DFT results

According to PBEsol, the (10-10) face of hexagonal Au5Cu (P-62m) (4.2 Å thick layer) has a density of states within about 0.2 eV of the Fermi level of 0.252 states/eV per atom.

According to vdW-DF3-opt2, the (001) face of orthorhombic Zr6Ru5Pd (Immm) (13.8 Å thick layer) has a density of states within about 0.2 eV of the Fermi level of 0.668 states/eV per atom.

At the PBEsol level, the (010) face of orthorhombic FeCo6Ga5 (Cmmm) (18.1 Å thick layer) (remark: doubtful) shows a density of states within about 0.2 eV of the Fermi level of 0.529 states/eV per atom and a spin polarisation near the Fermi level of 5.82 %.

According to HSE06, the (110) face of tetragonal TiNb2Cu (P4mm) (6.9 Å thick layer) has a density of states within about 0.2 eV of the Fermi level of 0.732 states/eV per atom.

As measured, PrCu2Ge2 (I4/mmm) has an ordered moment of 2.53 μB (for Pr). According to PBEsol, PrCu2Ge2 (I4/mmm) has a density of states within about 0.2 eV of the Fermi level of 1.947 states/eV per atom, a spin polarisation near the Fermi level of 85.68 % and a largest spin moment on one atom of 1.913 μB.

According to MS-PBEl, the (100) surface of Mg3Si2 (P43212) (10.4 Å film) has a density of states within about 0.2 eV of the Fermi level of 0.213 states/eV per atom.

At the r2SCAN level, a film, in (110) orientation, of VRu (t ≈ 13 Å, outermost Ru atoms replaced with Pt) shows a density of states within about 0.2 eV of the Fermi level of 0.987 states/eV per atom.

At the r2SCAN level, the (100) face of tetragonal TaRu2Ge (I4/mmm) (8.3 Å thick layer) shows a density of states within about 0.2 eV of the Fermi level of 0.815 states/eV per atom.

At the vdW-DF-C09 level, the (100) face of tetragonal Ni8Sb (I4/mmm) (11.3 Å thick layer) shows a density of states within about 0.2 eV of the Fermi level of 1.593 states/eV per atom, a spin polarisation near the Fermi level of -55.41 % and a largest spin moment on one atom of 0.563 μB.

At the HSE06 level, tetragonal CaAl4 (I4/mmm) shows a density of states within about 0.2 eV of the Fermi level of 0.245 states/eV per atom.

At the HSE03 level, the (101) face of tetragonal Mn5ZnGa4 (P4/mmm) (7.9 Å thick layer) shows a density of states within about 0.2 eV of the Fermi level of 0.393 states/eV per atom, a spin polarisation near the Fermi level of -14.43 % and a largest spin moment on one atom of 4.359 μB.

At the r2SCAN+SOC level, the (110) face of cubic MgZrPdAg (F-43m) (18.6 Å thick layer) shows a density of states within about 0.2 eV of the Fermi level of 0.629 states/eV per atom.

According to PBEsol, the (10-10) surface of Ti2Cu3Al (P63/mmc) (12.8 Å film) has a density of states within about 0.2 eV of the Fermi level of 0.854 states/eV per atom, a spin polarisation near the Fermi level of 19.26 % and a largest spin moment on one atom of 1.002 μB.

At the optB88-vdW level, the (110) face of cubic TiPtCuAl (F-43m) (6.5 Å thick layer) shows a density of states within about 0.2 eV of the Fermi level of 0.764 states/eV per atom.

According to HSE06, the (100) face of tetragonal TiTa2Si2 (P4/mbm) (13.2 Å thick layer) has a density of states within about 0.2 eV of the Fermi level of 0.410 states/eV per atom.

According to rev-vdW-DF2, the (110) face of cubic ScTiIrNi (F-43m) (8.8 Å thick layer) has a density of states within about 0.2 eV of the Fermi level of 0.849 states/eV per atom.

At the PBEsol level, the (101) face of tetragonal YbCuSb2 (P4/nmm) (11.7 Å thick layer) shows a density of states within about 0.2 eV of the Fermi level of 1.367 states/eV per atom.

At the PBEsol level, hexagonal scandium monoselenide (ScSe) (P-6m2) shows a density of states within about 0.2 eV of the Fermi level of 1.361 states/eV per atom and a mean Fermi velocity of 2.311 10⁵ m/s.

At the r2SCAN level, an atomically thin sheet of orthorhombic NbNiTe5 (Cmcm) (1L nanosheet) shows a density of states within about 0.2 eV of the Fermi level of 0.276 states/eV per atom.

According to HSEsol, the (100) face of tetragonal Pd4Ag3Ga (I4/mmm) (8.3 Å thick layer) has a density of states within about 0.2 eV of the Fermi level of 0.218 states/eV per atom.

According to r2SCAN, the (11-20) face of hexagonal indium monobismuthide (InBi) (P-6m2) (12.0 Å thick layer) has a density of states within about 0.2 eV of the Fermi level of 0.594 states/eV per atom.

At the BEEF-vdW level, the (110) surface of Mn2CoAl (P4mm) (8.0 Å film) shows a density of states within about 0.2 eV of the Fermi level of 0.767 states/eV per atom, a spin polarisation near the Fermi level of -7.74 % and a largest spin moment on one atom of 3.648 μB.

At the PBEsol level, the (10-10) face of hexagonal ZrPdSi (P-62m) (11.4 Å thick layer) shows a density of states within about 0.2 eV of the Fermi level of 0.653 states/eV per atom.

According to PBEsol, the (100) face of orthorhombic ZrIrSi (Pnma) (9.8 Å thick layer) has a density of states within about 0.2 eV of the Fermi level of 0.603 states/eV per atom.